Computed values

K4AuICl2 in P2/m was studied in r²SCAN+SOC, where its conduction-band effective mass equals 0.62 mₑ.